r2SCAN with spin–orbit coupling gives khatyrkite (CuAl₂) (remark: not checked against measurements) an areal ballistic conductance for transport normal to the (001) plane of 1.10 ×10¹⁵ S/m², an areal ballistic conductance for transport normal to the (100) plane of 0.931 ×10¹⁵ S/m², an areal ballistic conductance for transport normal to the (110) plane of 0.892 ×10¹⁵ S/m², an areal ballistic conductance for transport normal to the (101) plane of 0.977 ×10¹⁵ S/m², an areal ballistic conductance for transport normal to the (111) plane of 0.970 ×10¹⁵ S/m² and an orientation-averaged ballistic conductance per unit area of 0.959 ×10¹⁵ S/m².
r2SCAN with spin–orbit coupling gives LuNiAl₄ (Cmcm, No. 63) (DFT-r2SCAN optimised structure, a0 < c0 < b0) an areal ballistic conductance for transport normal to the (111) plane of 0.535 ×10¹⁵ S/m².
HSE06 hybrid DFT gives ZrCo3B2 (R-3m) (r2SCAN structure) an areal ballistic conductance for transport normal to the (0001) plane of 0.634 ×10¹⁵ S/m², an areal ballistic conductance for transport normal to the (101̄0) plane of 0.285 ×10¹⁵ S/m², an areal ballistic conductance for transport normal to the (112̄0) plane of 0.284 ×10¹⁵ S/m² and an areal ballistic conductance for transport normal to the (101̄1) plane of 0.471 ×10¹⁵ S/m².
LAK predicts that ThCr2Si2-type BaRh2As2 (I4/mmm) (r2SCAN structure) has an areal ballistic conductance for transport normal to the (001) plane of 0.427 ×10¹⁵ S/m², an areal ballistic conductance for transport normal to the (100) plane of 0.513 ×10¹⁵ S/m², an areal ballistic conductance for transport normal to the (110) plane of 0.539 ×10¹⁵ S/m², an areal ballistic conductance for transport normal to the (101) plane of 0.517 ×10¹⁵ S/m² and an areal ballistic conductance for transport normal to the (111) plane of 0.539 ×10¹⁵ S/m².
RPBE gives HfMo₂ (Fd3̄m, No. 227) (remark: not checked against measurements) an areal ballistic conductance for transport normal to the (001) plane of 0.608 ×10¹⁵ S/m², an areal ballistic conductance for transport normal to the (110) plane of 0.615 ×10¹⁵ S/m², an areal ballistic conductance for transport normal to the (111) plane of 0.600 ×10¹⁵ S/m² and an orientation-averaged ballistic conductance per unit area of 0.613 ×10¹⁵ S/m².
HSE06 hybrid DFT predicts that C14 HfAl₂ (P6₃/mmc, No. 194) (r2SCAN-optimized geometry) has an areal ballistic conductance for transport normal to the (0001) plane of 0.185 ×10¹⁵ S/m², an areal ballistic conductance for transport normal to the (101̄0) plane of 0.176 ×10¹⁵ S/m², an areal ballistic conductance for transport normal to the (112̄0) plane of 0.179 ×10¹⁵ S/m² and an areal ballistic conductance for transport normal to the (101̄1) plane of 0.184 ×10¹⁵ S/m².
HSE06 hybrid DFT predicts that Ca2Zn3Sn6 (Cmcm) (r2SCAN structure, axes c < a < b) has an areal ballistic conductance for transport normal to the (111) plane of 0.249 ×10¹⁵ S/m².
HSE06 hybrid DFT predicts that PtPb₄ (P4/nbm, No. 125) (r2SCAN-optimized geometry) has an areal ballistic conductance for transport normal to the (001) plane of 0.495 ×10¹⁵ S/m², an areal ballistic conductance for transport normal to the (100) plane of 0.463 ×10¹⁵ S/m², an areal ballistic conductance for transport normal to the (110) plane of 0.466 ×10¹⁵ S/m², an areal ballistic conductance for transport normal to the (101) plane of 0.507 ×10¹⁵ S/m² and an areal ballistic conductance for transport normal to the (111) plane of 0.501 ×10¹⁵ S/m².
r2SCAN meta-GGA gives Re3B (Cmcm) (remark: not checked against measurements; the lattice has imaginary phonons at 295 K in one or more functionals) an areal ballistic conductance for transport normal to the (001) plane of 0.831 ×10¹⁵ S/m², an areal ballistic conductance for transport normal to the (100) plane of 0.920 ×10¹⁵ S/m², an areal ballistic conductance for transport normal to the (010) plane of 0.537 ×10¹⁵ S/m², an areal ballistic conductance for transport normal to the (110) plane of 0.898 ×10¹⁵ S/m², an areal ballistic conductance for transport normal to the (101) plane of 0.934 ×10¹⁵ S/m² and an areal ballistic conductance for transport normal to the (011) plane of 0.771 ×10¹⁵ S/m².
r2SCAN meta-GGA gives Pt₅HgP (P4/mmm, No. 123) (r2SCAN-optimized geometry) an areal ballistic conductance for transport normal to the (001) plane of 0.438 ×10¹⁵ S/m², an areal ballistic conductance for transport normal to the (100) plane of 0.486 ×10¹⁵ S/m², an areal ballistic conductance for transport normal to the (110) plane of 0.480 ×10¹⁵ S/m², an areal ballistic conductance for transport normal to the (101) plane of 0.487 ×10¹⁵ S/m² and an areal ballistic conductance for transport normal to the (111) plane of 0.488 ×10¹⁵ S/m².
r2SCAN meta-GGA gives cubic antiperovskite La₃AlN (r2SCAN-optimized geometry) (remark: without dispersion, so weakly bound layers or chains may lie too far apart) an areal ballistic conductance for transport normal to the (001) plane of 0.316 ×10¹⁵ S/m², an areal ballistic conductance for transport normal to the (110) plane of 0.332 ×10¹⁵ S/m² and an areal ballistic conductance for transport normal to the (111) plane of 0.342 ×10¹⁵ S/m².
DFT (PBEsol) predicts that CaAuCd (Pnma) (r2SCAN structure, axes b < a < c) has an areal ballistic conductance for transport normal to the (111) plane of 0.481 ×10¹⁵ S/m².